First-principles data

Within r2SCAN+rVV10 with HSE06 band edges, the orthorhombic SiSe$_2$ (110)/thortveitite-type In$_2$Si$_2$O$_7$ (110) interface is found to have a valence offset (film less substrate) of 1.67 eV and a conduction offset (film less substrate) of -0.45 eV. Within HSE06 + SOC, In0.0625Al0.9375Sb/InAs on GaSb(001) is found to have an electron barrier from the first layer into the second of -1.394 eV, a hole barrier from the first layer into the second of 0.254 eV, a computed first layer's gap of 1.402 eV and a computed second layer's gap of 0.263 eV. amorphous La0.7B0.3O1.5 on Si was studied in r2SCAN with hybrid band edges (remark: a learned potential made the glass; this method failed its lab check), where its electron barrier equals 2.411 eV and its hole barrier equals 2.474 eV. Within r2SCAN+rVV10, tetragonal TiAl$_3$ (001) on cubic Ir$_3$Ge$_7$ (100) is found to have a work of separation of 2.84 J/m², a shortest distance across of 2.37 Å and a contact potential of -0.19 eV.